DFT results

* amorphous InGaZnO4 of low density (5.24 g/cm³), In atom (bonded to 6 O; 3.95 Å from the defect) at interstitial H (charge -1; as H on metal; nearest metals Ga at 1.6 Å, Zn at 1.7 Å, In at 3.3 Å, Ga at 3.4 Å and In at 3.4 Å): DFT (r2SCAN) (remark: such values missed their lab check, which had only other elements; a learned potential made the glass; usually not the lowest form at this charge) quadrupole coupling C_Q of ¹¹⁵In -325 MHz, field-gradient asymmetry η 0.76